{"compound": "BaNi2Ir", "space_group": "R-3m, rhombohedral", "method": "r2SCAN meta-GGA", "CIELAB lightness L*": 80, "a*": 1, "CIELAB b* (+ yellow, − blue)": 2, "CIELAB chroma C*": 2}